| Compound | Space group | experimental value | Method | Remark | Static dielectric constant κ |
|---|---|---|---|---|---|
| YScGa4N6 | Cm | - | DFT-PBEsol | - | 12.6 |
| GaAlP2 | R3m | - | DFT-PBE | - | 11.6 |
| In3Al3SbP2As3 | P31m | - | DFT-PBEsol | doubtful | 13.7 |
| Li2NbBiO6 | R-3 | - | DFT-PBEsol | - | 39.0 |
| CdInGaSe4 | I-4 | - | DFT-PBE | doubtful | 11.3 |
| AlGa3As3P | R3m | - | DFT-PBEsol | doubtful | 14.0 |
| V4Co4SnSi3 | P-43m | - | DFT-PBE | doubtful | 46.4 |
| tetragonal PbTiO3 | P4mm | static permittivity = 190 (298 K) | DFT-PBEsol | - | 78.0 |
| MgCdZn2S4 | P3m1 | - | DFT-PBEsol | - | 8.7 |
| ScInN2 | P3m1 | - | DFT-PBEsol | - | 13.1 |
| Li8SO3 | Pm-3m | - | DFT (r2SCAN) | - | 9.5 |
| YLu3O6 | Cm | - | DFT (r2SCAN) | - | 19.8 |